A neutral Ga-on-Te antisite (site 2 of 3) in monoclinic GaTe (C2/m) (36-atom cell, Ga-rich) was studied in r2SCAN (remark: doubtful: it includes the strain energy of another functional's geometry), where its E_f equals 1.3 eV.

Within LDA, a 2D sheet of WSSe (R3m) (4 layers) is found to have a cleaving energy of 0.3 J/m2.

Within HSE06, the In3P2As (100) surface (I-4m2) (4.3 Å film) is found to have a CBM depth below vacuum of 3.3 eV.

Within r2SCAN, the In6SbAs2P3 (10-10) surface (P31m) (6.5 Å film) is found to have an avg. NN distance rNN of 2.570 Å, a slab thickness between the outermost nuclei of 4.846 Å and a shortest interatomic distance of 2.499 Å.

HfTaC2 (R-3m) was studied in WC, where its average DOS within approximately ±0.4 eV of the Fermi level equals 0.247 states/eV per atom.

Within PBE, the (010) surface of GaAlN2 (Cm) (7.9 Å film) is found to have a CBM depth below vacuum of 3.6 eV.

Within LDA, Co2NiSi6 (P-3m1) is found to have a formation energy per atom of -0.6 eV/atom.

The (010) surface of Cu2InAlO4 (C2/m) (6.2 Å film) was studied in PBE, where its ionization energy equals 4.8 eV.